Calculated properties

Calculations on Cu₄S₃O in I4̄2m with MACE-MPA-0 (machine-learned potential) yield a bulk modulus of 69 GPa. Calculations on LaAuGa₂ in R3̄m with PET-OMAD-S (machine-learned potential) yield a bulk modulus of 77 GPa. Calculations on Ca₄Au₄As₃P in Cm with PBEsol yield a bulk modulus of 67 GPa. With PBEsol, we obtain for rock-salt barium oxide in Fm3̄m a bulk modulus of 78 GPa. Measurements on it find a bulk modulus of 66.2 GPa (halite, 298 K, isothermal, K' fixed at 5.7). With PBEsol, we obtain for AgCu₂Pt in P6̄m2 a bulk modulus of 176 GPa. With PBEsol, we obtain for Cs₂CaMgBi₂ in P4̄m2 a bulk modulus of 17 GPa. Calculations on Cd2HgZnS3Se in Pm with Stillinger-Weber (force field) yield a bulk modulus of 66 GPa. Calculations on HfW₂MoSi₄ in Pm with MACE-MPA-0 (machine-learned potential) yield a bulk modulus of 204 GPa. Calculations on Li₂NaAuO in P4/mmm with SOGGA11 yield a bulk modulus of 50 GPa. With PBEsol, we obtain for In₂B₂PSb₃ in P3m1 a bulk modulus of 66 GPa. Calculations on TiSi₃O₈ in Cmmm with PBEsol yield a bulk modulus of 273 GPa. Calculations on ordered YP₀.₂₅Sb₀.₇₅ in Cmmm with PBEsol yield a bulk modulus of 71 GPa. With HSE06, we obtain for ScAgSiSn in Pmmm a bulk modulus of 86 GPa. With PBEsol, we obtain for Ca3Al in Pm-3m a bulk modulus of 27 GPa. With PBEsol, we obtain for NbRhPtPd in I4̄m2 a bulk modulus of 263 GPa. With HSE06+D3(BJ), we obtain for Sc₂SiGeTe₆ in R3 a bulk modulus of 34 GPa. With PET-OMat-S (machine-learned potential), we obtain for ZrTi₂AlIn₂ in I4/mmm a bulk modulus of 93 GPa. With GFN1-xTB (tight binding), we obtain for ordered Ga₀.₂Al₀.₈P in Imm2 a bulk modulus of 67 GPa. With PBEsol, we obtain for Au₂GeSb in R3m a bulk modulus of 94 GPa. With PET-OMAD-S (machine-learned potential), we obtain for RbGeP in R3m a bulk modulus of 35 GPa. Calculations on RbCsMgCl₄ in I4mm with PBEsol yield a bulk modulus of 21 GPa. Calculations on Sr6As3P in Cm with PBEsol yield a bulk modulus of 36 GPa. With MACE-MPA-0 (machine-learned potential), we obtain for MgGa₂O₄ (magnesium gallate) in Cmcm a bulk modulus of 174 GPa. In experiments on MgGa2O4 (spinel, Fd-3m), the bulk modulus is 192 GPa (derived from measured elastic constants). With AM05, we obtain for CsNa₂As in Fm3̄m a bulk modulus of 21 GPa. Calculations on ZrSnS₄ in P2/m with rVV10 yield a bulk modulus of 37 GPa. With PBEsol, we obtain for Mg2TiGeO6 in C2/m a bulk modulus of 174 GPa. With MACE-MPA-0 (machine-learned potential), we obtain for KBeAs in P6̄m2 a bulk modulus of 42 GPa. Calculations on ZrVInC in P3̄m1 with PET-OMAD-S (machine-learned potential) yield a bulk modulus of 126 GPa. With PET-OMAD-S (machine-learned potential), we obtain for MgBeGe2P4 in I-4 a bulk modulus of 77 GPa. With AM05, we obtain for Cd₂GeO₄ (cadmium orthogermanate) in I4̄2m a bulk modulus of 59 GPa. Calculations on V₆CuAg₃ in Amm2 with PET-OMat-S (machine-learned potential) yield a bulk modulus of 131 GPa. Calculations on CdGaBiTe in R3m with PET-OMAD-S (machine-learned potential) yield a bulk modulus of 40 GPa.